Calculations on an O atom (neighbours Ga at 1.93 Å (which has 4 O), Ga at 1.96 Å (4 O), Ga at 1.99 Å (4 O), In at 2.44 Å (4 O); 2.37 Å from the defect) at an O vacancy holding two H (charge 0; as two H on metals; the missing O was bonded to 2 In and 1 Ga; nearest metals In at 1.8 Å, Ga at 1.8 Å, In at 2.3 Å, Ga at 3.1 Å and Ga at 3.2 Å) in a-InGaZnO (In:Ga:Zn = 1:3:2) with DFT (r2SCAN) (remark: not checked against measurements; a learned potential made the glass; with the core hole its sign may differ) yield an initial-state O 1s binding-energy shift (relative to its element's mean in the defect-free film) of 0.61 eV and an initial-state O 1s binding-energy shift (relative to the same atom without the defect) of 0.51 eV.
Calculations on an In atom (neighbours O at 2.00, 2.15, 2.19, 2.20 and 2.26 Å; nearest metal Zn at 2.92 Å; 2.2 Å from the defect) at an O vacancy (charge +1; the missing O was bonded to 3 In and 1 Zn; nearest metals Zn at 1.8 Å, In at 2.2 Å, In at 2.3 Å, In at 2.5 Å and In at 3.6 Å) in a-InGaZnO (In:Ga:Zn = 5:1:3) with LAK on r2SCAN geometries (remark: a learned potential made the glass; it may ionize in a larger cell; this form is never the stable one in HSE06) yield a net s spin on the atom (in its PAW sphere) of 0.018 electrons, a net p spin on the atom (in its PAW sphere) of 0.026 electrons and a net d spin on the atom (in its PAW sphere) of 0.012 electrons.
With DFT (r2SCAN), we obtain for an extra In atom in borosilicate glass with four B to 15 Si (charge +3, mean over cells' lowest sites) (remark: this method missed its lab check; the glass is a bond-switching model) a distance from In to its nearest atom of 2.17 Å.
With rev-vdW-DF2, we obtain for R-type 2L-WSe2 in a sliding-induced stacking transition from AbA BcB to AbA CaC (+2% in-plane biaxial strain, sites labeled bottom to top, uppercase for anions and lowercase for cations) (remark: not checked against measurements; sensitive to the choice of valence shells) an energy of a shear domain wall (Frenkel-Kontorova model) of 0.918 eV/nm, an energy of a tensile domain wall (Frenkel-Kontorova model) of 1.440 eV/nm and a width of a tensile domain wall (Frenkel-Kontorova model) of 5.88 nm.
With DFT (r2SCAN), we obtain for an ordinary Si–Si bond with additional Cl in the vicinity of the interface of SiO2 with (001) silicon (model 2) (1.9 Å from interface 1 on the Si side) (remark: one site in one model; the defect moves or rebonds away from this site; includes a wider rearrangement of the stack; not checked against measurements) a binding energy (positive if bound) relative to a free Cl atom (charge +1 before and after) of 3.58 eV and a binding energy (positive if bound) relative to a free Cl atom (Fermi level at the VBM of Si) of 2.02 eV.
Calculations on the reaction of Mo(CO)6(g) with Si2H6(g) to give MoSi2(s), 6 CO(g) and 3 H2(g) with CCSD(T) with measured sublimation enthalpies and rev-vdW-DF2's formation energy of the solid yield a reaction enthalpy at 298 K of 0.42 eV.
Calculations on S on Si's site next to interstitial Ni in diamond cubic Si (space group Fd-3m) (net spin 0 μB at charge +2 and 1 μB at charge +1) with DFT (r2SCAN) (remark: other motions may carry the capture; such barriers missed their lab check, and real ones can be far lower) yield a Marcus capture barrier (electron capture at charge +2) of 1.19 eV.
Calculations on the gas-phase dissociative ionization e⁻ + TiF4(NHMe2) → TiF3(NHMe2)⁺ + F + 2 e⁻ with ωB97M-V//ωB97X-D3(BJ) (remark: not checked against measurements) yield a thermochemical threshold energy at 0 K of 12.23 eV.
With DFT (r2SCAN), we obtain for an O atom (bonded to 3 In and 1 Ga; 3.97 Å from the defect) at interstitial H (charge +1; as a hydroxyl; nearest metals Zn at 2.4 Å, Ga at 2.5 Å, In at 2.6 Å, In at 2.9 Å and Ga at 3.0 Å) in a-InGaZnO (In:Ga:Zn = 3:2:1) (remark: not checked against measurements; a learned potential made the glass; without the cell's charged background, about 0.2 eV higher per unit of positive charge; with the core hole its sign may differ) an initial-state O 1s binding-energy shift (relative to its element's mean in the defect-free film) of 0.40 eV and an initial-state O 1s binding-energy shift (relative to the same atom without the defect) of -0.01 eV.
Calculations on low-density a-InGaZnO4 (5.24 g/cm³) with interstitial O (site with a peroxide local minimum at q = 0, O–cation distances 2.18 Å (In) and 2.21 Å (In) at one end, 1.96 Å (Ga) and 2.22 Å (In) at the other) with DFT (r2SCAN) (remark: a learned potential made the glass; not checked against measurements, and a related check on crystals missed; a single hole may be bound too weakly; one site in one model; a lower form of another sort isn't counted) yield an effective correlation energy U of -0.21 eV.
With PBE0-D3(BJ)/SMD//B3LYP-D4 with no outer waters, we obtain for the aqueous half-reaction [MoO3F(OH)]²⁻ + H2O + H⁺ + e⁻ ⇌ [MoOF(OH)4]²⁻ (remark: the same calculation in ωB97M-V/SMD missed its lab check; the method's mean absolute error on like measurements is 0.38 V) a standard reduction potential vs SHE of -0.40 V.
With rev-vdW-DF2, we obtain for CCHCHCHO(ads) on W(110) a net Bader charge on the adsorbate of -1.88 e, a work function change on adsorption (one adsorbate per 1.14 nm²) of -0.43 eV and a highest harmonic wavenumber of the adsorbate of 3051 cm-1.
Calculations on the reaction O-H* + MoO2Cl2 → O-MoO2Cl* + HCl at a full inhibitor layer of CF3COOH (bound by CF3COOH + OH* → C2O2F3* + H2O; 3.6 per nm²), less one molecule per cell, on a-Al2O3 with an OH site density of 7.2 sites/nm² (10 Pa gas pressure, 1.11 nm² cell) with transition-state theory on optB88-vdW//r2SCAN+rVV10 (remark: not checked against measurements; one patch of a glass that a learned potential made; the slab has a lower form; with estimated vibrations) yield a log10 of the net rate per site in s⁻¹, ignoring competing reactions (250 °C) of 1.5, a log10 of the net rate per site in s⁻¹, ignoring competing reactions (400 °C) of 0.8 and a log10 of the net rate per site in s⁻¹, ignoring competing reactions (550 °C) of 0.4.
Calculations on the decomposition of the SiN adsorbate to N and Si adatoms on ruthenium (0001) with harmonic transition-state theory on rev-vdW-DF2 (remark: this method missed its lab check on barriers) yield a log10 of the forward rate constant in s⁻¹ (200 °C) of 9.0, a log10 of the forward rate constant in s⁻¹ (300 °C) of 9.6, a log10 of the forward rate constant in s⁻¹ (400 °C) of 10.1 and a log10 of the backward rate constant in s⁻¹ (300 °C, per site at unit coverages) of 5.3.
With LAK on r2SCAN geometries, we obtain for an O atom (bonded to 1 In and 3 Zn; 2.60 Å from the defect) at an O vacancy holding one H (charge +1; as H on metal; the missing O was bonded to 1 In and 3 Zn; nearest metals Zn at 1.9 Å, In at 2.1 Å, Zn at 2.3 Å, Zn at 2.8 Å and Zn at 3.2 Å) in a-In-Zn-O (cation ratio In:Zn = 1:3) (remark: such values missed their lab check; a learned potential made the glass; the sign means little, as η is near 1) a quadrupole coupling C_Q of ¹⁷O of -1.71 MHz.
Calculations on a Hf atom (bonded to 3 N and 5 C, and to 2 O of the surface) of intact adsorbed HfCp(NMe2)3 on Mo(110), with half a layer of O in threefold hollows (2×1) (coverage 0.89 per nm²) with r2SCAN ΔSCF on r2SCAN+rVV10 geometries (remark: its lab check passed, but had no case like this; its calibration, in a metal, may not carry over; at best metastable, as a reacted form is lower; less sure for a transition metal in a compound) yield a core-level Hf 4f7/2 binding energy (from the Fermi level, calibrated to one measured line) of 16.37 eV.
Calculations on NaCl-type MgO with 4 Be substituted for Mg per 16 formula units (disorder represented by one quasirandom cell (P1), (001) film with both in-plane strains at +1%) with r2SCAN+rVV10 (remark: not checked against measurements) yield a mean bond length of Be of 1.595 Å, a shortest bond of Be of 1.549 Å, an effective coordination number of Be of 3, a largest displacement of Be from its ideal site of 0.97 Å, a mean bond length of Mg of 2.086 Å and a shortest bond of Mg of 1.971 Å.
Calculations on the gas-phase dissociative ionization e⁻ + TaF2Cl3 → TaF2Cl2⁺ + Cl + 2 e⁻ with B2GP-PLYP-D3(BJ)//ωB97X-D3(BJ) (remark: not checked against measurements) yield a thermochemical threshold energy at 0 K of 11.38 eV.
Calculations on RhHg2 (space group P4/mmm) (r2SCAN structure) with r2SCAN + Boltzmann transport with a constant relaxation time (remark: this method missed its lab check on Hall coefficients for a constant mean free path; a component's sign depends on the scattering that is assumed) yield an ordinary weak-field Hall coefficient at 295 K (negative if electron-like) (field along a) of -1.96 ×10⁻¹⁰ m³/C, an ordinary weak-field Hall coefficient at 295 K (negative if electron-like) (field along c) of -0.387 ×10⁻¹⁰ m³/C and an ordinary weak-field Hall coefficient at 295 K (negative if electron-like) (averaged over directions) of -1.44 ×10⁻¹⁰ m³/C.
With HSE06-D3(BJ)//r2SCAN+rVV10, we obtain for the reaction O-H* + Si(NCO)4 → O-Si(NCO)3* + HNCO on a-SiO2 with an OH site density of 4.1 sites/nm² (surface cell area 1.45 nm²) (remark: r2SCAN+rVV10 missed its lab check on barriers; one patch of a glass that a learned potential made; the slab has a lower form) a transition-state energy (relative to the separated reactants) of 0.24 eV.
Calculations on Lu3Ir (space group Pnma) (axes c < a < b) with DFT (r2SCAN) yield a lattice constant a of 7.081 Å, a lattice constant b of 8.821 Å and a lattice constant c of 6.281 Å.
With RPBE on rev-vdW-DF2 geometries, we obtain for one Sn atom on free-standing monolayer 1H-TaS2 with one Ta vacancy (remark: not checked against measurements; leaving the opening costs more) a barrier to pass through the sheet from its deepest site of 0.99 eV.
With r2SCAN on r2SCAN+rVV10 geometries, we obtain for a surface F atom (bonded to 2 Hf; 0.4 Å below the adsorbate-free surface's top heavy atom; one of 2 alike) beside intact adsorbed aniline on fluorinated (-111) facet of m-HfO2 (θ_F = 18.3 nm⁻²) (θ = 0.76 nm⁻²) (remark: the surface is metastable, as it has a lower form; a bond of the surface opens) a Bader charge of F (ground state) of -0.72 e, a Bader charge of F (with the core hole, counting its charge) of 0.00 e and a range of the initial-state F 1s shifts over the like atoms (highest less lowest) of 0.27 eV.
Calculations on the gas-phase dissociation SnCl3(NEt2) → SnCl2(NEt2) + Cl with B2GP-PLYP-D3(BJ)//ωB97X-D3(BJ) (remark: not checked against measurements) yield a bond dissociation energy at 0 K of 3.26 eV.
Calculations on an O atom (bonded to 2 Si at 1.61 to 1.62 Å with an angle of 137°; 5.6 Å into the amorphous SiO2 from the interface at the C face (000-1) of 4H-SiC) in a stack of 4H-SiC/SiO2 heterostructure formed on the polar faces (model no. 2) with hybrid DFT (HSE06) (remark: one small model of the interface) yield an intrinsic-atomic-orbital (IAO) charge of O (ground state) of -0.93 e.
Calculations on an O atom (bonded to 3 In; 3.13 Å from the defect) at an O vacancy holding two H (charge 0; as two H on metals; the missing O was bonded to 3 In and 1 Ga; nearest metals In at 2.2 Å, In at 2.2 Å, In at 2.2 Å, Ga at 2.3 Å and In at 3.1 Å) in a-InGaZnO (In:Ga:Zn = 4:1:1) with LAK on r2SCAN geometries (remark: such values missed their lab check; a learned potential made the glass) yield a quadrupole coupling C_Q of ¹⁷O of 5.16 MHz.
Calculations on CH3CCCCH3(ads) → CH3CCCCH2(ads) + H(ads) on CoSi2(110) with mixed Co/Si termination with optB88-vdW//rev-vdW-DF2 (remark: not checked against measurements) yield a reaction energy (each species adsorbed separately) of 0.07 eV.
With DFT-LDA, we obtain for wurtzite-type AlN with zinc substituted on 8.33% and zirconium on 8.33% of the cation sites ((0001) film, +1% biaxial strain, one Al40Zn4Zr4N48 SQS, single-domain) (remark: not checked against measurements) an elastic constant C11 of 338 GPa, an elastic constant C12 of 136 GPa, an elastic constant C13 of 120 GPa, an elastic constant C33 of 282 GPa and an elastic constant C44 of 104 GPa.
Calculations on the reaction Sc(Me-amd)Cp2* → Sc(cyclo[CCHCHCHCH])(Me-amd)(Cp)* + H* on Al/Sc-terminated Al3Sc(111) (Me-amd: N,N'-dimethylacetamidinate) with rev-vdW-DF2 (remark: a lower path, on which other bonds change too, may exist) yield a C-H distance in the transition state (breaking bond) of 1.65 Å, a magnitude of the transition state's imaginary frequency (rigid slab) of 760 cm-1, a net Bader charge on the adsorbate in the transition state of -1.03 e and a zero-point correction to the forward barrier of -0.25 eV.
Calculations on Si-site Cr (Cr(Si)) in β-trisilicon tetranitride (space group #176) (charge -1, spin 3/2, about Cs symmetry, nucleus: Si with 4 N at 1.68 to 1.74 Å, 3.1 Å from the atom with the most spin) with DD-PBE0 on HSE06 geometries yield a net spin on the atom (in its Voronoi cell) of 0.011 electrons.
With rev-vdW-DF2, we obtain for the reaction Ni(CH3NC(CH3)NCH2)(Me-amd)* → Ni(Me-amd)* + CH3NC(CH3)NCH2* on Ni-terminated δ-Ni2Si(100) (axes b < a < c) (Me-amd: N,N'-dimethylacetamidinate) (remark: this method puts whole depositions too far uphill) a reaction energy (each species adsorbed separately) of -0.28 eV.
Calculations on the first reaction intermediate formed when HBr breaks the In-P bond of InCl2(H2O)-PH2 (a model cluster for InP) in water (3 further explicit waters, etchant at 1 mol/L, its parts already together, a path on which the metal first binds the new group; at this point: with the bond whole and a new group other than water on the metal) with ωB97M-V/SMD//B3LYP-D4 yield a In-P Wiberg bond order (bond to the leaving group) of 0.87, an intrinsic atomic orbital charge on the central In of 0.91 e, an intrinsic atomic orbital charge on the leaving P of -0.24 e and a In-Br Wiberg bond order (new bond) of 0.73.